According to GGA-PBEsol, L21 MnFe₂Si (-2% (001) biaxial strain) has a magnetization M of 0.75 Bohr magnetons per atom. Experimentally, unstrained MnFe2Si (L2_1, Fm-3m) has a saturation moment per atom of 0.6 μB (5 K, bulk, prepared at 900 C). According to GGA-PBEsol, IrCo₅ (P6̄2m, No. 189) (sheared by +2.4% between the [11̄00] and [0001] axes) has a magnetization M of 1.32 Bohr magnetons per atom.